formula	space group	system	functional	remark	result
K2NiF4-type Ca2SiO4	I4/mmm, tetragonal	Au_Ca, substitution level 1/10	vdW-DF-C09	-	net spin magnetization integrated over the cell 0.999 Bohr magnetons; maximum local spin moment 0.366 Bohr magnetons
ordered WVS3.5Se0.5	Cm, monoclinic	Va_W⁰ (next to 5 S and 1 Se), 24-atom supercell	HSE06+D3(BJ)	-	density of states within about 0.4 eV of the Fermi energy 0.127 states/eV per atom; spin polarization near EF 6.56 %; net spin magnetization integrated over the cell 4.055 Bohr magnetons; maximum local spin moment 1.105 Bohr magnetons
ordered GaAs0.6Sb0.4	I-4m2, tetragonal	Ga_As⁰ (site 1 of 2), 30-atom supercell	PBEsol	-	computed HOMO-LUMO energy gap ΔEHL 0.000 eV
TaW3S5Se3	P1, triclinic	Vac_S⁰ (site 2 of 5), 24-atom supercell	HISS	doubtful: the average over energy may be far from the value at the Fermi level itself, and can even change the other way	density of states within about 0.4 eV of the Fermi energy 0.067 states/eV per atom